{"compound": "interface of Si0.03125Ge0.96875 with Si0.4375Ge0.5625, strained to Ge (001)", "method": "HSE06+SOC", "electron barrier from Si0.03125Ge0.96875 into Si0.4375Ge0.5625 [eV]": -0.270, "hole barrier from Si0.03125Ge0.96875 into Si0.4375Ge0.5625 [eV]": 0.237, "calculated band gap of Si0.03125Ge0.96875 [eV]": 0.733, "calculated band gap of Si0.4375Ge0.5625 [eV]": 0.699}